DFT results

| formula | space group | case | functional | remark | maximum zone-center phonon frequency (no LO-TO splitting) [1/cm] |
|---|---|---|---|---|---|
| NbNi2 | Cmcm | -0.8% biaxial strain in the (001) plane | hybrid DFT (HSE06) | doubtful; without LO-TO splitting | 263 |
| rhombohedral SrHfO3 (strontium hafnate) | R-3c | - | DFT (PBEsol) | without LO-TO splitting | 812 |
| tetragonal K2MgI4 | I4/mmm | - | DFT (PBEsol) | without LO-TO splitting | 196 |
| monoclinic YClBr2 | C2/m | +1.5% isotropic strain within the (001) plane | r²SCAN+D3(BJ) | without LO-TO splitting | 259 |
| cubic Nb3Ru | Fm-3m | at 5 GPa | hybrid DFT (HSE06) | without LO-TO splitting | 245 |
| trigonal Bi4As2Se3 | P-3m1 | - | SevenNet-l3i5+D3(BJ) (machine-learned potential) | without LO-TO splitting | 184 |
| monoclinic Sr4CdHgAs4 | Cm | -1% isotropic strain within the (001) plane | hybrid DFT (HSE06) | without LO-TO splitting | 186 |
| tetragonal PbGaAlS4 | P4/nbm | - | B3LYP | without LO-TO splitting | 473 |